First-principles data

[SevenNet-l3i5 (machine-learned potential)] Cu₂AuIn (space group F4̄3m, cubic): volume = 16 Å³ per atom
[PET-MAD-S 1.6 (machine-learned potential)] In₂GaAs₃ (space group P3m1, trigonal): volume = 27 Å³ per atom
[PBE+U] GdNi₉Al₂ (space group R3̄m, rhombohedral): volume = 13 Å³ per atom
[PBE] Ni₃PdIn₂ (space group I4mm, tetragonal): volume = 16 Å³ per atom